Simulation summary

Q: What does optB88-vdW//rev-vdW-DF2 give for dissociation of adsorbed Si$_{2}$H$_{6}$ into 2 adsorbed SiH$_{3}$ on Mo(110) at a F precoverage of 10.7 nm⁻² (simulation cell of 1.12 nm² in the surface plane) (remark: the same calculation in rev-vdW-DF2 missed its lab check on clean surfaces' barriers; the layer rearranges into a higher form than its reference, and a lower one may exist; an adsorbed state may be short-lived; the layer has a lower arrangement that the search missed; only an estimate, as no saddle converged; further bonds break past the saddle)?
A: The reverse activation barrier from the separately adsorbed products is 3.13 eV.

Q: What does RPBE//rev-vdW-DF2 give for the reaction Si3H8* → SiH3SiH2* + SiH3* on Si-terminated tetragonal MoSi2(112) precovered with 12.1 O per nm² (simulation cell of 1.24 nm² in the surface plane) (remark: the surface itself rearranges; the layer has a lower arrangement that the search missed; may include a further rebuilding of the surface; a lower path, on which other bonds change too, may exist; only an estimate, as no saddle converged)?
A: The reverse activation barrier from the separately adsorbed products is 1.05 eV.

Q: What does rev-vdW-DF2 give for the cleavage of NH* to H* + N* on Rh(111) with a preadsorbed F adlayer of areal density 13.9 nm⁻² (simulation cell of 1.01 nm² in the surface plane) (remark: this method missed its lab check on clean surfaces' barriers; an adsorbed atom has sunk below the surface)?
A: The reverse activation barrier from the separately adsorbed products is 0.77 eV.

Q: What does RPBE//rev-vdW-DF2 give for the reaction H2* + O* → OH* + H* on Ru(0001) precovered with 11.8 O per nm² (1.02 nm² cell)?
A: The reverse activation barrier from the separately adsorbed products is 1.68 eV.